tetragonal Rb2TlNbSe4 (I-42m)
functional: r2SCAN+rVV10
net magnetization: 0.00 μ_B/atom

tetragonal BaB2Se4 (I4/m)
functional: DFT-r2SCAN
average volume per atom: 24.1 Å³/atom

monoclinic CoThI6 (C2)
functional: r2SCAN+U+rVV10
ΔEf: -0.94 eV per atom

trigonal CsCr3O8 (P-3m1)
functional: DFT-HSE06
ΔEf: -1.77 eV per atom